Simulation summary

Task: estimate the PW91 result for Sc₂YN₃ (P3̄m1) (+2% uniaxial strain along [0001]).
Answer: energy difference ΔE with respect to the unstrained lattice 5.412 meV atom⁻¹ and uniaxial stress (+ tensile, − compressive) 6.932 GPa

Task: estimate the PET-OMat-S+D3(BJ) (machine-learned potential) result for Pt₂SnS₆ (P3̄m1) (+2% biaxial strain in the (0001) plane, other dimensions held).
Answer: energy difference ΔE with respect to the unstrained lattice 10.46 meV atom⁻¹ and average in-plane stress (tensile positive) 4.212 GPa

Q: What does rev-vdW-DF2 give for Ge₂As₂STe₄ (R3m) (+2% biaxial strain in the (0001) plane)?
A: The energy difference ΔE with respect to the unstrained lattice is 5.806 meV atom⁻¹ and the average in-plane stress (tensile positive) is 1.716 GPa.

Task: estimate the PET-OMat-S+D3(BJ) (machine-learned potential) result for MgNaAs (P4/nmm) (-1.5% uniaxial strain along [100]).
Answer: energy difference ΔE with respect to the unstrained lattice 1.178 meV atom⁻¹ and uniaxial stress (+ tensile, − compressive) -1.143 GPa

Q: What does HSE06+D3(BJ)-ATM give for gamma-InSe (R3m) (+1.6% uniaxial strain along [11-20]) (remark: doubtful: it includes the strain energy of another functional's geometry)?
A: The energy difference ΔE with respect to the unstrained lattice is 3.139 meV atom⁻¹.

Q: What does DFT (PBE) give for ReO3-type tungstic oxide (+1.5% biaxial strain in the (001) plane)?
A: The energy difference ΔE with respect to the unstrained lattice is 11.84 meV atom⁻¹ and the average in-plane stress (tensile positive) is 8.872 GPa.

Q: What does MACE-MPA-0 (machine-learned potential) give for BiCoO3 (R3c) (+1% biaxial strain in the (0001) plane)?
A: The energy difference ΔE with respect to the unstrained lattice is 1.548 meV atom⁻¹ and the average in-plane stress (tensile positive) is 1.982 GPa.

Task: estimate the PET-OMat-S (machine-learned potential) result for HfZr3N4 (Cmmm) (+1.6% biaxial strain in the (010) plane, other dimensions held).
Answer: energy difference ΔE with respect to the unstrained lattice 10.78 meV atom⁻¹ and average in-plane stress (tensile positive) 8.664 GPa

Task: estimate the DFT (PBE) result for SnSiO4 (C2) (+3% biaxial strain in the (100) plane).
Answer: energy difference ΔE with respect to the unstrained lattice 5.084 meV atom⁻¹ and average in-plane stress (tensile positive) 1.758 GPa

Q: What does PBE+D3 give for ordered InP₀.₅As₀.₅ (P4̄m2) (+2.4% biaxial strain in the (001) plane)?
A: The energy difference ΔE with respect to the unstrained lattice is 6.349 meV atom⁻¹ and the average in-plane stress (tensile positive) is 1.655 GPa.

Q: What does PET-MAD-S 1.6 (machine-learned potential) give for ordered Ta₀.₂₅Nb₀.₇₅As₀.₅P₀.₅ (Pmm2) (-3.6% biaxial strain in the (001) plane, other dimensions held)?
A: The energy difference ΔE with respect to the unstrained lattice is 60.76 meV atom⁻¹ and the average in-plane stress (tensile positive) is -17.57 GPa.

Q: What does GFN1-xTB (tight binding) give for orthorhombic nickel monosilicide (Pnma) (+0.5% uniaxial strain along [010]) (remark: doubtful: it relaxed to a cell whose proportions differ from the given one's by over 8%)?
A: The energy difference ΔE with respect to the unstrained lattice is 0.099 meV atom⁻¹ and the uniaxial stress (+ tensile, − compressive) is 0.198 GPa.

Task: estimate the DFT (PBEsol) result for ZrTi3O8 (C222) (-2.4% biaxial strain in the (100) plane).
Answer: energy difference ΔE with respect to the unstrained lattice 9.320 meV atom⁻¹ and average in-plane stress (tensile positive) -4.981 GPa

Q: What does GFN1-xTB (tight binding) give for wurtzite aluminium arsenide (-2.4% uniaxial strain along [11-20])?
A: The energy difference ΔE with respect to the unstrained lattice is 3.225 meV atom⁻¹ and the uniaxial stress (+ tensile, − compressive) is -2.047 GPa.

Q: What does DFT-LDA give for InY₂N₃ (P3̄m1) (+1% uniaxial strain along [0001])?
A: The energy difference ΔE with respect to the unstrained lattice is 1.171 meV atom⁻¹ and the uniaxial stress (+ tensile, − compressive) is 2.950 GPa.

Q: What does MACE-MPA-0 (machine-learned potential) give for Ta₃Zr₂C₅ (C2/m) (+0.75% biaxial strain in the (001) plane)?
A: The energy difference ΔE with respect to the unstrained lattice is 2.897 meV atom⁻¹ and the average in-plane stress (tensile positive) is 5.172 GPa.